Computed values

[HSE06] 4H-silicon carbide (P6_3mc, No. 186), O_{i}–Si_{C} pair, 4H polytype, charge -1, spin 1/2, on the hexagonal site of C, about Cs symmetry, nucleus: Si with 1 O at 1.82 Å and 4 Si at 2.15 to 2.24 Å, part of the defect and with the most spin (remark: this charge is never the stable one; the isotropic part lacks core polarization): ²⁹Si HFC A_xx (principal value of smallest magnitude) = -48.7 MHz, ²⁹Si principal hyperfine coupling constant (intermediate in magnitude) = -55.5 MHz, largest-magnitude principal value of the ²⁹Si hyperfine tensor = -107 MHz